First-principles data

* hexagonal MoP (space group P6₃/mmc, no. 194), input structure in space group P63/mmc: revTPSS DOS within ~0.2 eV of E_F 0.420 states/eV per atom
* GeSi3 (space group Fmm2), -1.5% uniaxial strain along [001]: PBEsol average volume per atom 22 Å³ per atom
* Pt10Tl2AsP (space group Pmmm), -1.6% uniaxial strain along [100]: PET-OMAD-S (machine-learned potential) average volume per atom 16 Å³ per atom
* trigonal InY₃Al₂N₆ (space group P3m1, no. 156): SCAN CBM effective mass 0.25 m₀